Calculations on Mg-site Co (Co_Mg) in MgO [Fm-3m, #225] (defect charge +1, carrier-phonon scattering not included) with PBEsol (partly with r2SCAN force constants) + T-matrix and Boltzmann transport (remark: the same calculation in r2SCAN missed its lab check on dopants that give free carriers; the defect's scattering is probably a little low) yield a 300 K lattice thermal conductivity at a defect density of 1E17 cm-3 of 54.2 W/(m K), a κL at 300 K with 1 × 10¹⁸ defects/cm³ of 54.1 W/(m K), a lattice thermal conductivity (LTC) with 1 × 10^19 defects/cm^3 at T = 300 K of 53.2 W/(m K), a phonon thermal conductivity at 300 K and a defect density of 1 × 10²⁰ cm⁻³ of 46.5 W/(m K) and a lattice thermal conductivity κL (300 K, 1e21 defects/cm³) of 27.8 W/(m K). Calculations on an O vacancy holding one H in amorphous InGaZnO4 of low density (5.24 g/cm³) with HSE06 (remark: a learned potential made the glass; not checked against measurements; the RPA puts such levels lower in energy; some of its traps are shallow in r2SCAN, and may ionise in a larger cell) yield a standard deviation among sites of the thermodynamic charge transition level (+1/-1) of 0.24 eV and a spread (1σ) of the +1/-1 defect transition level over sites, once any downhill hop has occurred in each charge state of 0.24 eV.